{"formula": "decomposition of surface-bound H2O to surface-bound OH and hydrogen adatom on Ir(100)", "xc": "rev-vdW-DF2", "O-H bond length in the transition state (breaking bond) [Å]": 1.46, "ν‡ (magnitude of the imaginary frequency, fixed slab) [1/cm]": 953, "net QTAIM charge on the adsorbate in the transition state [e]": -0.17, "change in forward activation energy on including zero-point energy [eV]": -0.17}